{"compound": "Zr2TaNbN4", "space_group": "P-6m2", "system": "+1.5% biaxial strain in the (11-20) plane, other dimensions held", "method": "DFT-PBE", "density of states within about 0.2 eV of the Fermi level [states/eV per atom]": 0.396, "energy relative to the unstrained cell [meV/atom]": 10.17, "mean in-plane stress, positive in tension [GPa]": 9.538}
{"compound": "W", "space_group": "Im-3m", "method": "revPBE", "density of states within about 0.2 eV of the Fermi level [states/eV per atom]": 0.444, "mean Fermi velocity [10⁵ m/s]": 7.941, "shear modulus (Hill average) [GPa]": 146.1, "Young's modulus (Hill average) [GPa]": 376.7, "elastic constant C11 [GPa]": 501.9, "elastic constant C12 [GPa]": 195.3, "measured": "shear modulus 160.6 GPa (293 K), Young's modulus 406 GPa (wire), C11 521 GPa (single crystal), C12 198 GPa (bcc)"}
{"compound": "Re₂Se₃Te", "space_group": "P3m1", "method": "DFT-PBE", "density of states within about 0.2 eV of the Fermi level [states/eV per atom]": 0.780, "spin polarisation near the Fermi level [%]": 19.96, "largest spin moment on one atom [μB]": 0.385}
{"compound": "HfZr₃N₄", "space_group": "Cmmm", "method": "DFT-PBEsol", "density of states within about 0.2 eV of the Fermi level [states/eV per atom]": 0.322}
{"compound": "SiSn", "space_group": "Cm", "system": "+0.75% uniaxial strain along [010]", "method": "DFT-PBE", "density of states within about 0.2 eV of the Fermi level [states/eV per atom]": 0.066, "energy relative to the unstrained cell [meV/atom]": 0.371, "uniaxial stress, positive in tension [GPa]": 0.672}
{"compound": "TlSe", "space_group": "P6₃/mmc", "system": "(0001)-plane biaxial strain: +1%, cell clamped out of plane", "method": "DFT-PBE", "density of states within about 0.2 eV of the Fermi level [states/eV per atom]": 0.560, "mean Fermi velocity [10⁵ m/s]": 5.289, "energy relative to the unstrained cell [meV/atom]": 1.336, "mean in-plane stress, positive in tension [GPa]": 0.573}
{"compound": "ScIn₂Sb₂As", "space_group": "P6̄m2", "method": "PBE+D3(BJ)", "remark": "doubtful", "density of states within about 0.2 eV of the Fermi level [states/eV per atom]": 0.101}
{"compound": "Zn2SSe", "space_group": "R-3m", "method": "WC", "density of states within about 0.2 eV of the Fermi level [states/eV per atom]": 0.182, "mean Fermi velocity [10⁵ m/s]": 3.803}
{"compound": "Cs3Sr", "space_group": "Pm-3m", "system": "on the lattice of Rb3Sr", "method": "optB88-vdW", "density of states within about 0.2 eV of the Fermi level [states/eV per atom]": 1.348, "mean Fermi velocity [10⁵ m/s]": 2.762, "shear modulus (Hill average) [GPa]": 2.25, "Young's modulus (Hill average) [GPa]": 5.71, "elastic constant C11 [GPa]": 5.43, "elastic constant C12 [GPa]": 3.44}
{"compound": "TaNbCo₆", "space_group": "P4/mmm", "system": "+4.5% [001] uniaxial strain, lateral dimensions fixed", "method": "DFT-PBEsol", "density of states within about 0.2 eV of the Fermi level [states/eV per atom]": 1.131, "uniaxial stress, positive in tension [GPa]": 16.22}
{"compound": "Ga₃N₂As", "space_group": "P3m1", "method": "r2SCAN+D3(BJ)", "density of states within about 0.2 eV of the Fermi level [states/eV per atom]": 0.081}
{"compound": "Ni₃Sn₃Bi", "space_group": "Cm", "method": "revPBE", "density of states within about 0.2 eV of the Fermi level [states/eV per atom]": 0.495}